We ran r2SCAN+rVV10 on a surface Al atom (bonded to 9 Al, and to Mo of the adsorbate; level with the adsorbate-free surface's top heavy atom) beside the adsorbed product of the step MoOCl4 → MoOCl3* + Cl* on bare Al(111) surface (coverage 0.91 × 10¹⁴ cm⁻²) (remark: the product may have lower forms) and found that its min. Al-Al bond distance is 2.79 angstrom, its longest Al–Al bond length is 2.99 angstrom and its d(Al–Mo_ads) is 2.60 angstrom.